Calculated properties

* C54 TiSi₂ with Al substituted on Si sites at the (011) twin boundary, one solute atom per 1.13 nm², with a the shortest axis and c the longest: RPBE (remark: not checked against measurements) ΔE_seg for the lowest-energy segregation site, bulk TiSi₂ substitutional reference (negative = attractive) 0.00 eV
* Si substituting for Ti at the coincidence interface of C54 TiSi2(001) with two sheets of graphene, one antisite atom per 0.59 nm², matched at 1:4 surface cells, rotated by 0.1°, graphene strained by -2.8% and -3.4%, with a the shortest axis and c the longest: r²SCAN+rVV10 (remark: not checked against measurements; an idealized interface, with no sites tried inside the graphene; the antisite atom relaxes over 1 Å off that site) ΔE_seg for the lowest-energy segregation site, bulk TiSi₂ substitutional reference (negative = attractive) -2.68 eV
* S substituting for Ti at the metastable form of the coincidence interface of C54 TiSi2(001) with N-terminated TiN(111), substituting for Ti 1.7 Å from the interface plane, one solute atom per 1.38 nm², matched at 7:19 surface cells, rotated by 4.2°, TiN strained by -3.1% and -3.6%, with a the shortest axis and c the longest: r²SCAN (remark: not checked against measurements; an idealized interface, with no sites tried inside the TiN; the clean interface may be only metastable; the solute relaxes over 1 Å off that site) bulk-to-segregation-site energy difference for the solute, substitutional in bulk TiSi₂ as reference (negative = exothermic segregation) -1.84 eV
* Ti substituting for Si at the coincidence interface of C54 TiSi2(001) with Si-terminated 3C-SiC(111), substituting for Si 1.1 Å from the interface plane, one antisite atom per 0.59 nm², matched at 3:7 surface cells, rotated by 10.7°, SiC strained by 1.6% and 1%, with a the shortest axis and c the longest: r²SCAN (remark: not checked against measurements; an idealized interface, with no sites tried inside the SiC) bulk-to-segregation-site energy difference for the solute, substitutional in bulk TiSi₂ as reference (negative = exothermic segregation) -1.72 eV
* B substituting for Si at the metastable form of the coincidence interface of C54 TiSi2(001) with N-terminated wurtzite AlN(000-1), substituting for Si 0.6 Å from the interface plane, one solute atom per 0.79 nm², matched at 4:9 surface cells, rotated by 0.1°, AlN strained by 2.5% and 1.9%, with a the shortest axis and c the longest: r²SCAN (remark: not checked against measurements; an idealized interface, with no sites tried inside the AlN; the clean interface may be only metastable) bulk-to-segregation-site energy difference for the solute, substitutional in bulk TiSi₂ as reference (negative = exothermic segregation) -1.24 eV
* Al substituting for Ti at the coincidence interface of C54 TiSi2(001) with Ru(0001), one solute atom per 0.79 nm², matched at 1:3 surface cells, rotated by 29.9°, Ru strained by 2% and 1.4%, with a the shortest axis and c the longest: RPBE (remark: not checked against measurements; an idealized interface, with no sites tried inside the Ru) ΔE_seg for the lowest-energy segregation site, bulk TiSi₂ substitutional reference (negative = attractive) -1.74 eV
* Ti substituting for Si at the coincidence interface of C54 TiSi2(001) with bcc Ta(110), substituting for Si 0.9 Å from the interface plane, one antisite atom per 1.18 nm², matched at 6:15 surface cells, rotated by 10.7°, Ta strained by 1.6% and 0.2%, with a the shortest axis and c the longest: r²SCAN (remark: not checked against measurements; an idealized interface, with no sites tried inside the Ta) bulk-to-segregation-site energy difference for the solute, substitutional in bulk TiSi₂ as reference (negative = exothermic segregation) -0.93 eV